Formula  Space group  Theory  Average formation energy E_f for a vacancy set [eV]
Mn3Al5  I4/mmm  DFT-r2SCAN  0.95
Zr2PtSi2  C2/m  DFT-r2SCAN  1.67
CrB-type ScGa  -  DFT-r2SCAN  2.13
Ta2CoSi2  C2/m  DFT-r2SCAN  1.61
Fe7Ni5  Cmmm  DFT-r2SCAN  1.57
GdGaGe  P3m1  DFT-r2SCAN  0.69
YAgSnSb  P4/nmm  DFT-r2SCAN  1.19
Mn3Pd7  C2/m  DFT-r2SCAN  1.39
La2NiSb2  P63/mmc  DFT-r2SCAN  2.01
TaRh6In5  Cmmm  DFT-r2SCAN  0.76
Hf4CuSi4  C2/m  DFT-r2SCAN  2.36
TiCoNi2  Cmcm  DFT-r2SCAN  1.93
Pd3In7  Im-3m  DFT-r2SCAN  1.24
PdCu2Zn5  I4/mmm  DFT-r2SCAN  0.45
Zr2Co17  P63/mmc  DFT-r2SCAN  1.61
Sc2NiGe  P21/m  DFT-r2SCAN  1.84
Tb2NiBi4  P-4m2  r2SCAN+rVV10  0.96
Fe3Pd2  I4/mmm  DFT-r2SCAN  1.50
Nb4AlC3  P63/mmc  DFT-r2SCAN  1.67
Pd2Ag  I4/mmm  DFT-r2SCAN  1.25
Fe2Co3  I4/mmm  DFT-r2SCAN  1.99
DyMnAl  Imma  DFT-r2SCAN  1.97
LaCu4  I-4m2  DFT-r2SCAN  0.95
BaAg5  P6/mmm  DFT-r2SCAN  0.65
Ni2AlSi3  P-4m2  DFT-r2SCAN  1.66
BaGaSi  P-6m2  DFT-r2SCAN  1.59
Gd2CoAl4Ge2  I4/mmm  DFT-r2SCAN  1.88
Cu7Ge3  C2/m  DFT-r2SCAN  0.13
HfCu5Al7  Imm2  DFT-r2SCAN  0.57
NdPt2Si2  P4/nmm  DFT-r2SCAN  1.14
Zr3Ge  P42/n  DFT-r2SCAN  2.45
ScZr2In  P4/mmm  DFT-r2SCAN  2.04